First-principles data

Compound, Symmetry, Theory, Result
YNi2Ge2, P4/nmm, r²SCAN, "electrons per atom (filled shells, Ge 4p) 3.1; band centre from the Fermi level (filled shells, Ge 4p) -3.60 eV"
RaSrMgP2, Cmc21, r²SCAN+rVV10, "electrons per atom (filled shells, P 3p) 5.0; band centre from the valence band top (filled shells, P 3p) -1.29 eV"
Ti6Pd5Au, Cmmm, r²SCAN, "electrons per atom (filled shells, Ti 3d) 2.8; band centre from the Fermi level (filled shells, Ti 3d) -1.75 eV; electrons per atom (filled shells, Pd 4d) 9.2; band centre from the Fermi level (filled shells, Pd 4d) -3.78 eV; electrons per atom (filled shells, Au 5d) 9.5; band centre from the Fermi level (filled shells, Au 5d) -5.63 eV"
Au4Ga2Bi3, C2/m, r²SCAN, "electrons per atom (filled shells, Au 5d) 9.6; band centre from the Fermi level (filled shells, Au 5d) -4.84 eV; electrons per atom (filled shells, Ga 4s) 1.3; band centre from the Fermi level (filled shells, Ga 4s) -6.38 eV; electrons per atom (filled shells, Ga 4p) 2.1; band centre from the Fermi level (filled shells, Ga 4p) -3.95 eV"
K2Co3AcF12, R-3, r²SCAN+U, "electrons per atom (filled shells, K 3p) 6.0; band centre from the Fermi level (filled shells, K 3p) -11.85 eV; electrons per atom (filled shells, Co 3d) 6.9; band centre from the Fermi level (filled shells, Co 3d) -3.59 eV; electrons per atom (filled shells, Ac 6d) 0.8; band centre from the Fermi level (filled shells, Ac 6d) -4.39 eV"
Cs3SrNp2O9, P3m1, r²SCAN+U, "electrons per atom (filled shells, O 2p) 4.7; band centre from the valence band top (filled shells, O 2p) -1.67 eV"
CsGaF4, P4/mmm, r²SCAN, "electrons per atom (filled shells, F 2p) 5.7; band centre from the valence band top (filled shells, F 2p) -1.37 eV"
Au5ZnSb, P4/mmm, r²SCAN, "electrons per atom (filled shells, Au 5d) 9.7; band centre from the Fermi level (filled shells, Au 5d) -4.64 eV; electrons per atom (filled shells, Zn 3d) 10; band centre from the Fermi level (filled shells, Zn 3d) -7.78 eV; electrons per atom (filled shells, Sb 5s) 1.9; band centre from the Fermi level (filled shells, Sb 5s) -9.29 eV"